Computed values

## SrIrBN (space group P4/nmm), point defect O_N, 1 out of 8
mBEEF results
remark: doubtful: it includes the strain energy of another functional's geometry
energy of substitution: -4.0 eV

## Y₅HfN₆ (space group C2/m), neutral point defect Vac_Y (site 3 of 3), 36-atom simulation cell, with respect to the elemental phases
PBEsol results
E_form: 5.9 eV